- Cs2Sr2PBi [P4mm]: r2SCAN+D3(BJ) maximum zone-centre vibrational frequency of the computational cell 194.4 cm-1
- AgCuIn2S4 [I-4]: MACE-MPA-0 (machine-learned potential) maximum zone-centre vibrational frequency of the computational cell 299.0 cm-1
- CdMg2Te3 [Imm2]: GGA-PBEsol maximum zone-centre vibrational frequency of the computational cell 259.9 cm-1
- MgZnHgO3 [P2/m]: GAM maximum zone-centre vibrational frequency of the computational cell 610.5 cm-1
- ordered ZrPTe0.5Se0.5 [Imm2]: MACE-MPA-0 (machine-learned potential) maximum zone-centre vibrational frequency of the computational cell 326.2 cm-1
- AgSbSe2S [Cmc21]: r²SCAN maximum zone-centre vibrational frequency of the computational cell 366.8 cm-1
- ZnGaSbS [Cm]: PET-OMat-S (machine-learned potential) maximum zone-centre vibrational frequency of the computational cell 290.2 cm-1
- Sn3InO [Pm-3m]: MACE-MPA-0 (machine-learned potential) maximum zone-centre vibrational frequency of the computational cell 307.8 cm-1
- Sr2BiBr [R-3m]: PET-OMat-S (machine-learned potential) maximum zone-centre vibrational frequency of the computational cell 123.8 cm-1
- Ru2CuAl3 [P4/mmm]: PET-OMat-S (machine-learned potential) maximum zone-centre vibrational frequency of the computational cell 383.5 cm-1
- wurtzite InAs: MACE-MPA-0 (machine-learned potential) maximum zone-centre vibrational frequency of the computational cell 215.5 cm-1
- CaSnSe2 [P4/mmm]: r²SCAN maximum zone-centre vibrational frequency of the computational cell 180.6 cm-1
- ordered Cd0.75Zn0.25Te0.5S0.5 [Pmm2]: HSE maximum zone-centre vibrational frequency of the computational cell 274.5 cm-1, energy relative to the composition-weighted average of Cd3ZnS4 and Cd3ZnTe4 in their Pmm2 forms 42.39 meV per atom
- Ca2LaNbO6 [I4/m]: GGA-PBEsol maximum zone-centre vibrational frequency of the computational cell 797.0 cm-1
- ordered Si0.25Ge0.75 [I-42d]: SevenNet-l3i5 (machine-learned potential) maximum zone-centre vibrational frequency of the computational cell 342.9 cm-1
- ordered CsCuTe0.5Se0.5 [Pm]: LDA maximum zone-centre vibrational frequency of the computational cell 329.2 cm-1
- Ta5W [P2/m]: PET-MAD-S 1.6 (machine-learned potential) maximum zone-centre vibrational frequency of the computational cell 150.0 cm-1
- Al2GaAs3 [R3]: GGA-PBEsol maximum zone-centre vibrational frequency of the computational cell 353.9 cm-1
- ordered Cs0.5K0.5CdAs [C2/m]: r²SCAN maximum zone-centre vibrational frequency of the computational cell 200.0 cm-1
- ordered CaSn2Se2.5S0.5 [Cmmm]: r²SCAN maximum zone-centre vibrational frequency of the computational cell 199.3 cm-1, energy relative to the composition-weighted average of CaSn2S3 and CaSn2Se3 in their I4/mmm forms 0.103 meV per atom
- MgAl2F8 [C2/m]: r2SCAN+D3(BJ) (remark: doubtful) maximum zone-centre vibrational frequency of the computational cell 856.3 cm-1
- ScAlB2N4 [Pm]: PET-MAD-S 1.6 (machine-learned potential) maximum zone-centre vibrational frequency of the computational cell 1098 cm-1
- AlSiS [C2/m]: r2SCAN+rVV10 maximum zone-centre vibrational frequency of the computational cell 527.0 cm-1
- AlInO2Cl2 [Pmm2]: HSE06+D3(BJ) maximum zone-centre vibrational frequency of the computational cell 757.3 cm-1